Simulation summary

crystal  space group  functional  alloy formation enthalpy from the Immm parent compounds La₂S₂Te and La₂S₂Se [meV/atom]
ordered La₂S₂Te₀.₅Se₀.₅  No. 12  DFT-LDA  8.86